transition-state theory on rev-vdW-DF2//r²SCAN+rVV10 run on chlorinated monoclinic HfO₂(1̄11) surface with 2.3 terminal and 6.9 bridging Cl atoms per nm², reaction Mo(PhEt)2 → Mo(PhEt)* + PhEt (Mo(PhEt)2 = bis(ethylbenzene)molybdenum), in-plane cell area 1.31 nm², pressure of the gas 10 Pa (remark: this method missed its lab check on sticking probabilities; a lower path may exist; a spin crossing wasn't calculated; an electron probably moves on adsorption; includes the strain of a crowded layer; the saddle may be that of another motion) finished: log10 of the net rate per site in s⁻¹ at 150 °C, ignoring competing reactions = -12.5, log10 of the net rate per site in s⁻¹ at 250 °C, ignoring competing reactions = -10.2, log10 of the net rate per site in s⁻¹ at 350 °C, ignoring competing reactions = -8.7, log10 of the net rate per site in s⁻¹ at 450 °C, ignoring competing reactions = -7.5